| formula | symmetry | system | theory | result |
|---|---|---|---|---|
| Hf₂Ta₄B₁₃ | #65 | treated as non-magnetic | DFT (r2SCAN) | density 11.44 g/cm³; cohesive energy 7.30 eV/atom; states at Fermi level 0.21 per eV per atom |
| Li2FeO3 | C2 | - | r2SCAN+U | density 3.81 g/cm³; energy above competing phases 0 meV/atom |